Computed values

| compound | symmetry | system | functional | remark | ²⁷Al principal hyperfine constant A_ii (smallest in magnitude) [MHz] | principal ²⁷Al hyperfine coupling of second-largest magnitude [MHz] | largest-magnitude principal component of A(²⁷Al) [MHz] |
|---|---|---|---|---|---|---|---|
| wurtzite AlN | P63mc | B on Al's site next to Ge on Al's site, charge 0, spin 1/2, about C1 symmetry, nucleus: Al with 4 N at 1.85 to 1.90 Å, 3.24 Å from the atom with the most spin | HSE06 | this charge is never the stable one; the isotropic part lacks core polarization | 35.2 | 35.3 | 43.6 |
| ferroelectric orthorhombic HfO2 | - | (Al_{Hf}–Ta_{Hf}) defect complex, charge +1, spin 1/2, about C1 symmetry, nucleus: Al with 6 O at 1.91 to 1.99 Å, part of the defect, 1.95 Å from the atom with the most spin | HSE06 | the electron may be partly the host's own; the isotropic part lacks core polarization | -24.7 | -27.2 | -27.6 |
| theta-Al2O3 | - | (V_{O}–V_{O}) defect complex, charge -1, spin 1/2, on the O site with 3 Al at a mean 1.83 Å and the O site with 3 Al at a mean 1.79 Å, about C1 symmetry, nucleus: Al with 4 O at 1.89 to 2.07 Å, with the most spin | HSE06 | the isotropic part lacks core polarization | 744 | 748 | 801 |